Si28B6P4O75 model of BPSG with three B and two P for every 14 Si, one H2 molecule, deepest energy well in a single cell, centered 3.09 Å from the closest atom of the undisturbed matrix, with a closest contact of 2.74 Å between H and O by PBE0-D3(BJ) on r2SCAN+rVV10 geometries (remark: not checked against measurements; the glass is a bond-switching model) -> solution energy (relative to the free gas, negative if bound) -0.15 eV
a free-standing (-201) film of 6 cation layers cut from β (C2/m) Ga2O3, indexed on a 12.2 × 3.0 × 5.8 Å cell, 2×1 cell, with 1 × (O replaced by 2 F) on each face per 45 Å² cell by r2SCAN+rVV10 (remark: not checked against measurements) -> surface formation energy (mean of both faces, relative to the crystal and free HF and H2O at 0 K) 0.6 J m-2, energy relative to the bulk β (C2/m) phase and free HF and H2O at 0 K 141.9 meV per cation, reaction energy relative to the bare film per O replaced by 2 F, consuming HF and releasing H2O (negative if favorable) -1.911 eV, magnitude of the vacuum potential step across the slab 0.00 eV, IE shift vs. bare film (from bulk Ev, avg. of both faces) 1.24 eV